Calculated properties

compound, symmetry, system, method, remark, result
the reaction Ti(N(CH3)2)2(HCl)(NH)* → Ti(N(CH3)2)2(NH)* + HCl* on N/Ti-terminated TiN(100), -, -, RPBE//rev-vdW-DF2, "only an estimate, as no saddle converged; a reactant or product has no intact minimum; further bonds break past the saddle; the top lies below the separated reactants or products", "E_TS − E_IS, with the adsorbed reactant as initial state -0.12 eV"
bimolecular gas-phase exchange TiBr4 + SiH2Cl2 → TiHBr3 + SiHBrCl2, -, -, ωB97M-V//ωB97X-D3(BJ), not checked against measurements, 298 K reaction enthalpy 73.6 kJ/mol; Gibbs free energy change for the reaction at 100 °C and 1 bar 63.7 kJ/mol; Gibbs free energy change for the reaction at 200 °C and 1 bar 60.5 kJ/mol; Gibbs free energy change for the reaction at 300 °C and 1 bar 57.2 kJ/mol; Gibbs free energy change for the reaction at 400 °C and 1 bar 53.7 kJ/mol
gas-phase reaction PH2Cl → PH2 + Cl, -, -, a collision-limit estimate on r2SCAN-D4//PBE0-D3(BJ), not checked against measurements, upper limit of log10 k∞ (k∞ in s⁻¹) at 200 °C -19.0; upper limit of log10 k∞ (k∞ in s⁻¹) at 300 °C -12.8; upper limit of log10 k∞ (k∞ in s⁻¹) at 400 °C -8.5
MnP-type NiSi, Pnma, "(011) top surface, current in that plane and perpendicular to [100], single crystal with fully diffuse surfaces", r2SCAN + a Boltzmann size-effect model, not checked against measurements; its bulk resistivity comes from a calculation that missed its lab check, resistivity of a 5 nm wide square wire at 295 K 38.2 μΩ cm; resistivity of a 10 nm wide square wire at 295 K 23.6 μΩ cm; resistivity of a 20 nm wide square wire at 295 K 16.2 μΩ cm
Si0.5Ge0.5(100)-(2×1) with the dangling bond of every dimer atom saturated by one H, -, "C atom (in C9H24HfN3; bonded to 2 H, N and C; one of 3 alike) of the adsorbed product of the step Si-H* + Hf(NEtMe)4 → Si-Hf(NEtMe)3* + HNEtMe, coverage 0.82 per nm²", PBEsol ΔSCF on r2SCAN+rVV10 geometries, not checked against measurements; one random arrangement of the alloy; the product may have lower forms, "C 1s XPS peak shift in binding energy, referenced to C with bonds to 2 H, N and C in Hf(NEtMe)4 vapour -0.01 eV"
amorphous In-Zn oxide (In:Zn = 1:1), -, "In atom (neighbours O at 2.04, 2.16, 2.31 and 2.41 Å; nearest metal Zn at 3.22 Å; 1.83 Å from the defect) with the most spin in its sphere at an O vacancy (charge +1; the missing O was bonded to 1 In and 3 Zn; nearest metals In at 1.8 Å, Zn at 1.9 Å, Zn at 2.2 Å, Zn at 2.6 Å and Zn at 3.3 Å)", LAK on r2SCAN geometries, not checked against measurements; a learned potential made the glass; it may ionize in a larger cell; the isotropic part lacks core polarization; this form is never the stable one in HSE06, isotropic hyperfine parameter a for In-115 3704 MHz; ¹¹⁵In hyperfine interaction along the principal axis of weakest coupling 3621 MHz; intermediate-magnitude principal value of the ¹¹⁵In hyperfine tensor 3627 MHz; ¹¹⁵In hyperfine coupling tensor principal component (largest in magnitude) 3864 MHz
the gas-phase reaction SbCl2I → SbCl2 + I, -, -, ωB97M-V//PBE0-D3(BJ), -, "bond dissociation enthalpy, ΔH_298 194.0 kJ/mol; G(products) − G(reactants) at 298 K and 1 bar 157 kJ/mol; G(products) − G(reactants) at 500 K and 1 bar 130 kJ/mol; G(products) − G(reactants) at 700 K and 1 bar 104 kJ/mol"
"SiO2(101) (α-cristobalite, 4.9 single SiOH/nm²)", -, "reaction O-[C3H9Si]* + MoO2Cl2 → O-MoOCl2(O[C3H9Si])* at a full inhibitor layer of (dimethylamino)trimethylsilane (bound by SiMe3(NMe2) + H* → SiC3H9* + C2H7N; 2.5 per nm²), less one molecule per cell,, 1.63 nm² cell, gas at 10 Pa", transition-state theory on rev-vdW-DF2//r2SCAN+rVV10, not checked against measurements; with estimated vibrations, decadic logarithm of the rate coefficient in s⁻¹ for reaction out of the adsorbed state at 400 °C -3.6
"amorphous Ta2O5 with 4.7 OH per nm², carrying the product of O-H* + Ru(dmbd)(CO)3 → O-Ru(CO)3(dmbd·H)*", -, "reaction Ru(CO)3(dmbd·H)* + H2 → RuH(CO)3* + dmbd·H2, 1.27 nm² cell", r2SCAN+rVV10, not checked against measurements; one patch of a glass that a learned potential made; the precursor's own reaction is doubtful; the slab has a lower form, "energy change of reaction from isolated reactants to adsorbed products -0.12 eV; reaction energy from the separated reactants to the separated products 0.86 eV; reaction energy between isolated reactants and isolated products, surface annealed 0.50 eV; energy of desorption of the volatile product 0.98 eV"
monoclinic Ga2O3, -, "Ge–vacancy defect pair (Ge_Ga–V_O), charge +1, on the O site with 3 Ga at 1.84 to 1.94 Å and the Ga site with 4 O at 1.84 to 1.87 Å", r2SCAN meta-GGA, -, Bader charge on a single Ga atom at 2.0 Å from the defect centre 1.61 e; average partial charge from Bader analysis of 3 oxygen atoms 2.3 Å away from the defect center -1.29 e; Bader charge on a single Ga atom at 2.7 Å from the defect centre 1.91 e; Bader charge on a single O atom at 2.8 Å from the defect centre -1.31 e; Bader charge on a single O atom at 2.9 Å from the defect centre -1.29 e; average partial charge from Bader analysis of 3 oxygen atoms 3.0 Å away from the defect center -1.29 e
clean Mo(110) vs. amorphous SiO2 with 4.1 OH/nm², -, "initial uptake of MoCl5 after the inhibitor imidazole (100 Pa; a layer with a one-molecule gap in each cell wherever it stays), precursor at 10 Pa", transition-state theory on rev-vdW-DF2//r2SCAN+rVV10 (no better than guessing on published processes), "this method missed its lab check on sticking probabilities; first steps on ideal surfaces, not a film's selectivity; one patch of a glass that a learned potential made; the slab has a lower form; this approach missed its lab check on selectivity; uptake on Mo(110) may be too high; uptake on SiO2 may be too low", log10(R_Mo(110)/R_SiO2) for uptake at 250 °C 2.0; log10(R_Mo(110)/R_SiO2) for uptake at 400 °C 2.5; log10(R_Mo(110)/R_SiO2) for uptake at 550 °C 2.8
"Li/Ga co-doped zinc-blende ZnO (8.33% Li and 8.33% Ga, as fractions of cation sites)", -, "stress-free, one quasi-random Zn40Li4Ga4O48 cell", DFT (PBEsol), not checked against measurements, relative energy (wurtzite phase = 0) -1.7 meV per formula unit
polar orthorhombic (Pca21) HfO2 with Si on 6.25% of the cation sites and uncompensated vacancies on 1.56% of the O sites, -, "stress-free, one quasi-random Hf30Si2O63 cell, single domain, axis 1 the long one and 3 along the polarization as counted from fluorite", r2SCAN meta-GGA, not checked against measurements, stiffness matrix element C11 306 GPa; stiffness matrix element C22 390 GPa; stiffness matrix element C33 380 GPa; stiffness matrix element C23 135 GPa; stiffness matrix element C13 84 GPa; stiffness matrix element C12 125 GPa
α-GaN, -, "As–vacancy defect pair (As_N–V_N), charge 0, spin 1/2, about Cs symmetry, nucleus: Ga with 3 N at 1.95 to 1.97 Å and 1 Ga at 2.61 Å, 3.21 Å from the atom with the most spin", PBEsol on HSE06 geometries, the isotropic part lacks core polarization, ⁶⁹Ga isotropic hyperfine coupling 434 MHz; anisotropic part (A∥ − a_iso)/2 of the ⁶⁹Ga hyperfine interaction 23.0 MHz
amorphous In-Ga-Zn oxide (In:Ga:Zn = 2:1:1), -, "O atom (bonded to 2 In, 1 Ga and 1 Zn; 2.51 Å from the defect) at an O vacancy (charge 0; the missing O was bonded to 2 Ga and 1 Zn; nearest metals Ga at 1.4 Å, Ga at 1.5 Å, Zn at 2.1 Å, Ga at 2.8 Å and Ga at 3.7 Å)", r2SCAN meta-GGA, not checked against measurements; a learned potential made the glass; with the core hole its sign may differ, "initial-state O 1s binding energy relative to the average for oxygen in the defect-free film 0.34 eV; O 1s binding energy shift in the initial-state approximation, relative to the same atom without the defect 0.08 eV"
4H-SiC, P6_3mc, "B–B defect pair (B_C–B_Si), 4H polytype, charge -1, spin 1/2, on the hexagonal site of Si and the quasi-cubic site of C, about Cs symmetry, nucleus: Si with 4 C at 1.89 to 1.92 Å, 3.05 Å from the atom with the most spin", r2SCAN on HSE06 geometries, -, site spin magnetisation (Voronoi-cell integration) 0.009 electrons
Cu, Fm-3m, "vacancy-mediated migration of Co, on Cu's site, paired with a vacancy of Cu", r2SCAN meta-GGA, not checked against measurements, "migration barrier in all three dimensions 0.83 eV; highest saddle-point energy for solute jumps, relative to the most stable solute–vacancy pair 0.82 eV; impurity–vacancy binding energy (positive if attractive) 0.01 eV"
gaseous TaMe2, -, name: dimethyltantalum, ωB97X-D3(BJ), -, Ta(center)–C(ligand) distance 2.102 Å; C–Ta–C valence angle 132 deg
beta-Si3N4, P6_3/m, "Se replacing N, in its lowest form at each charge", HSE06 hybrid DFT, not checked against measurements, "change in defect formation energy at -1.5% volumetric strain under hydrostatic deformation, charge state +1, Fermi level at the VBM 276 meV; change in defect formation energy at +1.5% volumetric strain under hydrostatic deformation, charge state +1, Fermi level at the VBM -274 meV; change in defect formation energy at -2% biaxial strain in the (001) plane for charge state +1, with the Fermi level at the VBM 532 meV; change in defect formation energy at +2% biaxial strain in the (001) plane for charge state +1, with the Fermi level at the VBM -540 meV; change in defect formation energy at -1% strain under uniaxial stress along [100] for charge state +1, most favorable orientation, Fermi level at the VBM -4 meV; change in defect formation energy at +1% strain under uniaxial stress along [100] for charge state +1, most favorable orientation, Fermi level at the VBM -193 meV"
shorted FeCAP made of (111)-oriented Pca21 Hf0.5Zr0.5O2 and Ru(0001) electrodes, -, "6 cation planes thick, ordered alloy, hcp Ru strained to fit the film, abrupt single-domain model, polarization counted from cubic fluorite, with 1/2 F added for each outermost cation at its top interface, at the top electrode", PBEsol on r2SCAN+rVV10 geometries, the same calculation in r2SCAN+rVV10 missed its lab check; includes any change in the interface's bonding, ΔΦ_B for electrons (P away from electrode − P toward electrode) -0.31 eV
H3PO4-assisted hydrolysis of the Si–O bond in Si(OH)3-OZr(OH)3 (zirconium silicate cluster model) in aqueous solution, -, "3 further explicit waters, etchant at 1 mol/L, associative path", ωB97M-V/C-PCM//B3LYP-D4, "this method missed its lab check; the change with temperature is unreliable; the metal has fewer neighbors than in many solids, so may react far more easily than its film; the metal may hold too few waters; forms with a further bridge, which can be much lower, were left out", base-10 logarithm of the per-bond Eyring rate in s⁻¹ at 80 °C and an etchant concentration of 1 mol L⁻¹ -1.7; base-10 logarithm of the per-bond Eyring rate in s⁻¹ at 160 °C and an etchant concentration of 1 mol L⁻¹ 0.8
gaseous NbF2, -, -, ωB97M(2)//PBE0-D3(BJ), -, "broken-symmetry doublet–quartet energy difference, E(BS doublet) − E(quartet) 64.6 kJ/mol"
surface reaction SiCl2_ads → SiCl_ads + Cl_ads on single-crystal Ni(111), -, -, RPBE//rev-vdW-DF2, not checked against measurements, "surface reaction energy ΔE, each adsorbate in its own cell -0.43 eV"
gaseous Sb(OH)3, -, name: trihydroxoantimony, binary-encounter-Bethe (BEB) theory on Hartree-Fock orbitals with an ωB97M-V threshold, not checked against measurements, peak electron-impact total ionization cross section (TICS) 8.74 Å²; electron energy E_max at peak ionization cross section 86 eV
"Mo(C6H6)2 adsorbed on Mo(110), with half a layer of O in threefold hollows (2×1)", -, "coverage 0.89 per nm², intact", r2SCAN+rVV10, "not checked against measurements; at best metastable, as a reacted form is lower in r2SCAN+rVV10", binding energy to the surface (negative if bound) -1.31 eV
gaseous GaMe2(PH3), -, name: dimethyl(phosphine)gallium, ωB97X-D3(BJ), -, vibrational zero-point energy 2.671 eV
H2O + Si(OH)(GeH3)(SiH3)2 reaction yielding Si(OH)2(GeH3)(SiH3) + SiH4 in water, -, "undissociated molecules at 1 mol/L in pure water, no explicit solvent", DLPNO-CCSD(T)/CBS//B3LYP-D4 plus ωB97M-V/SMD solvation, checked against only a few measurements, change in Gibbs energy on reaction at 25 °C -95.2 kJ/mol
amorphous oxide with a metal composition of In:Ga:Zn = 3:1:2, -, "Ga atom (bonded to 4 O; 2.89 Å from the defect) at an O vacancy (charge +2; the missing O was bonded to 1 In, 1 Ga and 2 Zn; nearest metals Zn at 2.3 Å, In at 2.7 Å, Zn at 2.7 Å, Ga at 2.9 Å and Ga at 3.3 Å)", LAK on r2SCAN geometries, such values missed their lab check; a learned potential made the glass, ⁷¹Ga QCC (C_Q) 19.2 MHz
rock salt Ga0.75Sc0.25N with In on 4.17% of the cation sites, -, "stress-free, one quasi-random Ga34Sc12In2N48 cell", HSE06 on r2SCAN+rVV10 geometries, not checked against measurements, "ΔE_v relative to wurtzite (anion alignment) 0.55 eV; shift of the conduction band minimum from its wurtzite-phase value, referenced to the anions -0.32 eV"
two-atom system of uncharged Al and Ti in free space, -, "lowest electronic state found, positive if the Ti end is positive", scalar-relativistic r2SCAN, -, dipole moment with the atoms 0.45 Å apart 4.04 D; dipole moment with the atoms 0.5 Å apart 4.15 D; dipole moment with the atoms 0.6 Å apart 4.14 D; dipole moment with the atoms 0.7 Å apart 3.45 D; dipole moment with the atoms 0.8 Å apart 0.87 D; dipole moment with the atoms 0.9 Å apart 2.16 D
the gas-phase silylation ZrCl4 + SiH2Cl2 → Zr(SiHCl2)Cl3 + HCl, -, -, r2SCAN-D4//ωB97X-D3(BJ), not checked against measurements; the saddle lies below the separated products, activation enthalpy ΔH‡ at 298 K for the singlet pathway from isolated reactants 178.5 kJ/mol
Cu2O, Pn-3m, "Li hopping between interstitial positions, path: the lowest for long-range travel, charge +1", DD-r2SCAN, not checked against measurements, "lowest eigenvalue of the saddle-point elastic dipole tensor relative to the orientation-averaged ground state (positive for lattice expansion) 0.3 eV; middle eigenvalue of ΔP = P_saddle − ⟨P_ground state⟩, with ⟨ ⟩ the average over orientations (positive for lattice expansion) 1.3 eV; max. principal value of the migration dipole tensor, transition state minus orientational average of the ground state (> 0 for expansion) 3.0 eV"